First-principles data

Task: estimate the r²SCAN result for Sr2Nb5O9 (space group P4/mmm).
Answer: net magnetic moment 0.00 μB per atom

Q: What does r2SCAN+U give for Li₂Ni₃SnO₈ (space group C2/m, no. 12)?
A: The net magnetic moment is 0.14 μB per atom.

Task: estimate the r²SCAN result for Ca₂Zn₃Ge (space group P6/mmm, no. 191).
Answer: net magnetic moment 0.00 μB per atom

Q: What does r²SCAN give for LaZn₁₃ (space group Fm3̄c, no. 226)?
A: The net magnetic moment is 0.00 μB per atom.

Q: What does r²SCAN give for KPd₂InTe₄ (space group I4̄2m, no. 121)?
A: The net magnetic moment is 0.00 μB per atom.

Q: What does r²SCAN give for CrFeB₂ (space group I4₁md, no. 109)?
A: The net magnetic moment is 0.00 μB per atom.

Task: estimate the GGA-PBE result for YPt₄Zn₈ (space group I4/mmm, no. 139).
Answer: net magnetic moment 0.00 μB per atom

Task: estimate the r²SCAN result for LaCu₅Al₃ (space group Cmcm, no. 63).
Answer: net magnetic moment 0.00 μB per atom

Task: estimate the r2SCAN+D4 result for S3O3F10 (space group P1).
Answer: net magnetic moment 0.00 μB per atom

Q: What does r2SCAN+rVV10 give for Tl3PbF5 (space group P4/nmm)?
A: The net magnetic moment is 0.00 μB per atom.

Q: What does HSE give for Cs₂PtF₆ (space group Fm3̄m, no. 225)?
A: The net magnetic moment is 0.00 μB per atom.

Q: What does r²SCAN give for CaAuN (space group P4₂/mmc, no. 131)?
A: The net magnetic moment is 0.00 μB per atom.

Task: estimate the r²SCAN result for CeFe2Si2 (space group I4/mmm).
Answer: net magnetic moment 1.19 μB per atom

Q: What does r²SCAN give for Ag(BF₄)F (space group I4̄, no. 82)?
A: The net magnetic moment is 0.00 μB per atom.

Task: estimate the r²SCAN result for CsVOF₃ (space group P4bm, no. 100).
Answer: net magnetic moment 0.00 μB per atom

Task: estimate the r²SCAN result for Y₂AgGa₃ (space group P3m1, no. 156).
Answer: net magnetic moment 0.00 μB per atom

Q: What does r2SCAN+rVV10 give for Li₃FeF₆ (space group R3̄, no. 148)?
A: The net magnetic moment is 0.00 μB per atom.

Task: estimate the r²SCAN result for Na₂CaPbO₄ (space group C2/m, no. 12).
Answer: net magnetic moment 0.00 μB per atom

Task: estimate the GGA-PBE result for Mn₄Co₅Sn (space group R3̄m, no. 166).
Answer: net magnetic moment 1.70 μB per atom

Task: estimate the r²SCAN result for Lu₂ScRhC₄ (space group C2/m, no. 12).
Answer: net magnetic moment 0.00 μB per atom

Q: What does HSE give for Cs₂SrF₄ (space group I4/mmm, no. 139)?
A: The net magnetic moment is 0.00 μB per atom.

Task: estimate the r2SCAN+U result for NeCoF3 (space group P4/mbm).
Answer: net magnetic moment 0.00 μB per atom

Task: estimate the r2SCAN+rVV10 result for BeSbF5 (space group C2/m).
Answer: net magnetic moment 0.00 μB per atom

Q: What does r²SCAN give for Lu₂CuO₄ (space group I4/mmm, no. 139)?
A: The net magnetic moment is 0.00 μB per atom.